DFT results

* (11-20) HfZrSbAs surface (P-6m2), t_film = 3.9 Å: HSE D(E) averaged from about 0.2 eV below to about 0.2 eV above EF 0.406 states/eV per atom
* (100) Cu5Ge surface (C2/m), t_film = 15.3 Å: LDA D(E) averaged from about 0.2 eV below to about 0.2 eV above EF 0.276 states/eV per atom
* Ba6Au2Al (Fmmm): HISS D(E) averaged from about 0.2 eV below to about 0.2 eV above EF 0.835 states/eV per atom
* (110) Pt5Pd3 surface (P4/mmm), t_film = 5.9 Å: GGA-PBEsol (remark: doubtful) D(E) averaged from about 0.2 eV below to about 0.2 eV above EF 1.968 states/eV per atom
* (110) TaW2Mo surface (P4mm), t_film = 6.7 Å: HSE D(E) averaged from about 0.2 eV below to about 0.2 eV above EF 0.757 states/eV per atom
* (11-20) Pt2PdGe4 surface (R-3m), t_film = 4.0 Å: r²SCAN D(E) averaged from about 0.2 eV below to about 0.2 eV above EF 0.587 states/eV per atom
* (100) YTaAl surface (P4/nmm), t_film = 10.1 Å: r²SCAN D(E) averaged from about 0.2 eV below to about 0.2 eV above EF 0.980 states/eV per atom
* (11-20) Ti2CSb surface (P63/mmc), t_film = 8.0 Å: SOGGA (remark: doubtful) D(E) averaged from about 0.2 eV below to about 0.2 eV above EF 0.616 states/eV per atom